| compound | symmetry | case | functional | density of states within about 0.4 eV of the Fermi energy [states/eV per atom] |
|---|---|---|---|---|
| GaAlNAs | R3m, no. 160 | Al-site Sn (SnAl), 1 in 7 | WC | 0.101 |